Compound  Symmetry  Method  Remark  Result
SnGe5C2  Pmm2  r2SCAN  doubtful  electronic DOS in a window of about ±0.4 eV centered on the Fermi energy 0.251 states/eV per atom
TaNO  I4_1md, No. 109  SevenNet-l3i5 (machine-learned potential)  -  ΔEf -1.88 eV/atom